DFT results

We ran PBE on CrHfMo₂ (P2/m) and found that its electronic density of states near the Fermi level (within about 0.2 eV) is 0.852 states/eV per atom and its average vF is 4.402 10⁵ m/s.
When AlCuPt₆ (P4/mmm) is calculated with PBEsol, the electronic density of states near the Fermi level (within about 0.2 eV) is 0.902 states/eV per atom.
When BiInSb₂Te₆ (Cm) (uniaxially strained by +2% along [010]) is calculated with PBE+D3(BJ) (remark: doubtful), the electronic density of states near the Fermi level (within about 0.2 eV) is 0.064 states/eV per atom.
When AsIn₃P₂ (P3̄m1) is calculated with r2SCAN, the electronic density of states near the Fermi level (within about 0.2 eV) is 0.449 states/eV per atom.
We ran LDA on CoFeSi₄ (R3̄m) ((0001) plane strained biaxially by -2.4%) and found that its electronic density of states near the Fermi level (within about 0.2 eV) is 0.581 states/eV per atom.
When γ-TiCu (P4/nmm) is calculated with AM05, the electronic density of states near the Fermi level (within about 0.2 eV) is 0.594 states/eV per atom, the average vF is 3.998 10⁵ m/s and the total energy with respect to the P6̄m2 structure is -254.1 meV/atom.
When Co₄ScSi (P6̄m2) ((0001) plane strained biaxially by +2.4%) is calculated with PBE, the electronic density of states near the Fermi level (within about 0.2 eV) is 1.123 states/eV per atom, the near-EF spin polarization is -62.38 %, the largest local spin magnetic moment μ_spin is 1.537 μB, the energy difference ΔE with respect to the unstrained lattice is 10.85 meV/atom and the half-trace of the in-plane stress tensor (compression negative) is 5.790 GPa.
When AuAlO2 (R-3m) (at 6 GPa) is calculated with PBEsol (remark: doubtful), the electronic density of states near the Fermi level (within about 0.2 eV) is 0.046 states/eV per atom.
We ran WC on HgY (Pm3̄m) and found that its electronic density of states near the Fermi level (within about 0.2 eV) is 1.032 states/eV per atom and its average vF is 3.628 10⁵ m/s.
When As₂W (C2/m) ((010) plane strained biaxially by -0.8%) is calculated with PBE, the electronic density of states near the Fermi level (within about 0.2 eV) is 0.404 states/eV per atom, the energy difference ΔE with respect to the unstrained lattice is 2.286 meV/atom and the half-trace of the in-plane stress tensor (compression negative) is -2.639 GPa.
We ran PBEsol on Ag₂CuSn (P3m1) and found that its electronic density of states near the Fermi level (within about 0.2 eV) is 0.310 states/eV per atom and its average vF is 10.50 10⁵ m/s.
We ran PBEsol on ordered Ba₀.₅Sr₀.₅MoO₃ (P4/mmm) (ε_biax = +2% in the (110) plane, all other strains zero) (remark: doubtful) and found that its electronic density of states near the Fermi level (within about 0.2 eV) is 0.376 states/eV per atom and its energy difference ΔE with respect to the unstrained lattice is 13.15 meV/atom.
When BiSb₃SeTe₅ (Imm2) is calculated with PBEsol, the electronic density of states near the Fermi level (within about 0.2 eV) is 0.594 states/eV per atom.
We ran PBE on a two-dimensional (2D) nanosheet of ReSSe and found that its electronic density of states near the Fermi level (within about 0.2 eV) is 0.300 states/eV per atom.
We ran r2SCAN on Ge₂Ni₃PdSi₂ (Pm) ((100) plane strained biaxially by +2.4%) and found that its electronic density of states near the Fermi level (within about 0.2 eV) is 0.299 states/eV per atom.
We ran LDA on HfZrN2 (P4/nmm) and found that its electronic density of states near the Fermi level (within about 0.2 eV) is 0.301 states/eV per atom.
We ran r2SCAN on ordered LiFeP₀.₅As₀.₅ (P4mm) ((110) plane strained biaxially by +3%) and found that its electronic density of states near the Fermi level (within about 0.2 eV) is 0.518 states/eV per atom.
We ran PW91 on CuNiSeTe (R3m) (at 12 GPa) and found that its electronic density of states near the Fermi level (within about 0.2 eV) is 0.563 states/eV per atom and its average vF is 5.417 10⁵ m/s.
We ran PBE on Co2PI (P-6m2) (at 15 GPa) and found that its electronic density of states near the Fermi level (within about 0.2 eV) is 0.679 states/eV per atom and its average vF is 3.333 10⁵ m/s.
We ran rev-vdW-DF2 on BiCdSbSn (Pmm2) (ε_biax = -3% in the (100) plane, all other strains zero) and found that its electronic density of states near the Fermi level (within about 0.2 eV) is 0.441 states/eV per atom, its average vF is 7.227 10⁵ m/s and its half-trace of the in-plane stress tensor (compression negative) is -3.243 GPa.
We ran r2SCAN on Ba₂O₆TaTi (P4/mmm) (uniaxially strained by +1.6% along [001]) and found that its electronic density of states near the Fermi level (within about 0.2 eV) is 0.242 states/eV per atom, its energy difference ΔE with respect to the unstrained lattice is 2.420 meV/atom and its applied uniaxial stress (σ > 0 for tension) is 3.790 GPa.
When TiW (R3̄m) is calculated with PBE, the electronic density of states near the Fermi level (within about 0.2 eV) is 1.509 states/eV per atom, the average vF is 3.718 10⁵ m/s and the total energy with respect to the P4/mmm structure is 108.8 meV/atom.
We ran PBEsol on AlMo₂Re₂Zn (Cm) ((100) plane strained biaxially by +2.4%) and found that its electronic density of states near the Fermi level (within about 0.2 eV) is 0.599 states/eV per atom, its energy difference ΔE with respect to the unstrained lattice is 16.63 meV/atom and its half-trace of the in-plane stress tensor (compression negative) is 7.532 GPa.
We ran PBEsol on CoFeInMn (F4̄3m) and found that its electronic density of states near the Fermi level (within about 0.2 eV) is 1.264 states/eV per atom, its average vF is 1.762 10⁵ m/s, its near-EF spin polarization is -22.47 % and its largest local spin magnetic moment μ_spin is 2.484 μB.